First-principles data

- sodium scandium chromium selenide Na₂ScCrSe₄ in #10, neutral missing sodium atom (site 2 of 2), 32-atom cell: r²SCAN (remark: doubtful: the moment doesn't fit the electron count, so bands are partly filled on this k-mesh) cell spin magnetic moment 11.44 μB, largest local spin magnetic moment μ_spin 3.071 μB
- ordered Mg₀.₂₅Hg₀.₂₅Zn₀.₅Se in #121, bismuth incorporated on the selenium sublattice, 1 in 16: r2SCAN+D3(BJ)-ATM (remark: doubtful) cell spin magnetic moment 0.333 μB, largest local spin magnetic moment μ_spin 0.086 μB
- intermetallic RhPtPd₂Ga₂ in #26, (110) surface, 10.8 Å film: r2SCAN+SOC E_vac − EF 4.76 eV
- intermetallic SrCa₂Ga₂ in #139: r²SCAN average DOS within approximately ±0.4 eV of the Fermi level 0.758 states/eV per atom
- HfZrAg in I4mm, (110) surface, 9.0 Å film: HSE06 calculated band-gap energy 0.00 eV
- niobium titanium carbide Nb₅TiC₆ in #12, neutral missing carbon atom (site 2 of 2), 36-atom cell: HISS average DOS within approximately ±0.4 eV of the Fermi level 0.258 states/eV per atom
- vanadium ruthenium cobalt silicide VRuCoSi₃ in #160, neutral missing ruthenium atom, 24-atom cell: LDA average DOS within approximately ±0.4 eV of the Fermi level 0.558 states/eV per atom
- intermetallic YSc₂Cu in #63, (110) surface, 8.5 Å film: r²SCAN γ_surf 1.44 J m-2
- rubidium scandium mercury bromide RbScHgBr₆ in #149, (112̄0) surface, 7.1 Å film: r2SCAN+D3(BJ) γ_surf 0.15 J m-2
- BaCaZnP2 in Cmc21, (100) surface, 8.3 Å film: optPBE-vdW (remark: doubtful: it includes the strain energy of another functional's geometry) γ_surf 0.95 J m-2
- intermetallic MgAg₂Cu in #225, (110) surface, 11.1 Å film: r²SCAN average DOS within approximately ±0.2 eV of the Fermi level 0.315 states/eV per atom
- francium rubidium silver antimonide FrRb₂Ag₃Sb₂ in #166: AM05 calculated largest spacing between adjacent energy levels near the Fermi level 1.207 eV, calculated gap between the highest occupied and lowest unoccupied levels 1.207 eV
- Au5Ag6Zn in Immm, (001) surface, 18.1 Å film: HSE06 (remark: doubtful: it includes the strain energy of another functional's geometry) γ_surf 0.89 J m-2
- Zn3SSeTe in Imm2: r²SCAN unit cell dimension a 4.061 Å, unit-cell parameter b 4.062 Å, cell parameter along the c axis 17.05 Å, ρ_calc 5.134 g/cc, mean nearest-neighbour distance 2.445 Å, shortest interatomic distance d_min 2.381 Å
- lanthanum aluminum germanide LaAlGe, (110)-oriented film, about 8 Å thick: vdW-DF-cx average DOS within approximately ±0.2 eV of the Fermi level 0.500 states/eV per atom
- HfSSe, 2D sheet: MS2 E_vac − E_VBM 6.14 eV